Calculated properties

ωB97M-V/SMD//B3LYP-D4 gives the intermediate in the aqueous oxidation of the In-Sb bond of InCl2(H2O)-SbH2 (a cluster model of InSb) by H2O2 (3 further explicit waters, etchant at 1 mol/L, multistep oxidation; at this point: with the bond whole and a new group other than water on the metal) an In-Sb WBO (bond to leaving group) of 0.99, a central In atomic charge (IAO) of 0.91 e and an intrinsic atomic orbital (IAO) charge of the departing antimony of 0.15 e.